Computed values

When SnMoO4(TeO3) (space group P1) is calculated with r2SCAN, the volume is 17.9 Å³/atom.

We ran r2SCAN on Li2S (space group P-3m1) and found that its formation energy is -1.38 eV/atom. In experiments on Li2S (Fm-3m), the formation enthalpy is -446.6 kJ/mol (298 K).

When YInW2N6 (space group Pbca) is calculated with r2SCAN+rVV10, the volume is 14.2 Å³/atom.

When (C6H16O3N2)Cl2·H2O (space group P1) is calculated with diffusion Monte Carlo on cohesion (with LDA's fixed nodes), the cohesive energy by diffusion Monte Carlo is 4.07 eV per atom.

We ran r2SCAN+rVV10 on ordered ReBr0.5Cl3.5 (space group P2_1/c) and found that its net magnetic moment is 0.00 μB/atom.

When AlSeF7 (space group P1) (no spin) is calculated with r2SCAN, the formation energy is -2.67 eV/atom.

We ran r2SCAN on KTi2F7 (space group I4/mmm) and found that its shear modulus is 34 GPa and its Young's modulus is 84 GPa.

When Cu2Ni3O5 (copper nickel oxide) (space group C2/m) is calculated with r2SCAN+U, the bulk modulus is 184 GPa.